Calculated properties

At the r2SCAN meta-GGA level, a hydrogen interstitial in Ru4AlSi3 (space group I4/mmm) shows a binding energy (BE) of one additional H atom of -1.27 eV, a relaxation volume Ω_rel of an interstitial hydrogen atom of 4.3 Å^3 and a total magnetic moment of the cell with one extra H atom relative to the pristine cell of 0.00 μB.
According to r2SCAN meta-GGA, interstitial H in LaAl4 (space group I4/mmm) has a binding energy (BE) of one additional H atom of -0.40 eV, a relaxation volume Ω_rel of an interstitial hydrogen atom of 3.0 Å^3 and a total magnetic moment of the cell with one extra H atom relative to the pristine cell of 0.00 μB.